Simulation summary

Si(100)-(2×1):Cl with one Cl on each dimer atom, etch step (*Si)2(*SiCl)SiCl + HCl(g) → (*Si)2SiCl2 + *SiHCl (HCl breaking the Si-Si dimer bond), 1.18 nm^2 surface supercell by transition-state theory on ωB97M-V//r²SCAN+rVV10 (remark: r2SCAN+rVV10 missed its lab check on barriers; a lower path may exist) -> log10 r (r in s⁻¹ per free site) from the gas phase at 1 Torr, 25 °C -26.4, log10 r (r in s⁻¹ per free site) from the gas phase at 1 Torr, 250 °C -14.0, log10 r (r in s⁻¹ per free site) from the gas phase at 1 Torr, 600 °C -7.2, common logarithm of the elementary-step rate constant in s⁻¹ at 25 °C, referenced to the adsorbed state -20.3